Formula  Symmetry  System  Functional  Remark  Surface energy [J/m²]
ZnSiPAs  R3m  (11-20) surface, 9.7 Å film  MS2  doubtful: it includes the strain energy of another functional's geometry  0.6
SrAs2O6  P-31m  (11-20) surface, 4.9 Å film  PBEsol  -  0.7